Ti2Nb2Cu3 in P3m1 by r2SCAN+SOC (remark: doubtful: it includes the strain energy of another functional's geometry) => enthalpy of formation 0.0 eV atom⁻¹
cubic Ag₃Nb in #221 by PBEsol => enthalpy of formation 0.6 eV atom⁻¹
Sn2STe in R-3m by rev-vdW-DF2 => enthalpy of formation -0.4 eV atom⁻¹
rhombohedral NiSrBr₆ in #148 by HSE06 => enthalpy of formation -1.0 eV atom⁻¹
monoclinic B₂SbAs in #8, ordering with Cm symmetry, 44% of pairs unlike by RPA@r2SCAN => enthalpy of formation 0.1 eV atom⁻¹
rhombohedral CdAu₆ in #148 by PET-MAD-S 1.6 (machine-learned potential) => enthalpy of formation 0.0 eV atom⁻¹
Ti8NiCu3 in P4/mmm by PBEsol => enthalpy of formation -0.2 eV atom⁻¹
trigonal WLi₄Cs₂O₆ in #164 by r2SCAN => enthalpy of formation -2.0 eV atom⁻¹
IrRh3 in Pm-3m by PBEsol => enthalpy of formation 0.0 eV atom⁻¹
trigonal Zn₅CdSSe₅ in #156 by HSE06 => enthalpy of formation -0.8 eV atom⁻¹
orthorhombic CoAuCl₃ in #36 by r2SCAN+D3(BJ) => enthalpy of formation -0.6 eV atom⁻¹
monoclinic Al₂SSe₂ in #9 by PBEsol+D3(BJ) (remark: doubtful: it includes the strain energy of another functional's geometry) => enthalpy of formation -0.9 eV atom⁻¹
orthorhombic Mg₃STe₂ in #44 by HSE06 (remark: doubtful: it includes the strain energy of another functional's geometry) => enthalpy of formation -1.2 eV atom⁻¹
monoclinic SnInS₃ in #12 by r2SCAN+D3(BJ) => enthalpy of formation -0.6 eV atom⁻¹
orthorhombic GeSn₃TeSe₃ in #74, ordering with Imma symmetry, 42% of pairs unlike by PBEsol => enthalpy of formation -0.3 eV atom⁻¹
GeSi2C2Sn in I-4m2 by r2SCAN => enthalpy of formation 0.4 eV atom⁻¹